Simulation summary

Formula	Space group	System	Functional	Result
Ni-Ag-In compound NiAgIn₄	I422	ε_biax = +1% in the (001) plane, all other strains zero	DFT-r2SCAN	D(E) averaged from about 0.2 eV below to about 0.2 eV above E_F 0.453 states/eV per atom; strain energy E_s 2.296 meV per atom; average in-plane stress (σ_xx + σ_yy)/2 (tensile > 0) 1.722 GPa
TaZr₃Si₃Ge	Pmm2	-	DFT-PBE	D(E) averaged from about 0.2 eV below to about 0.2 eV above E_F 0.485 states/eV per atom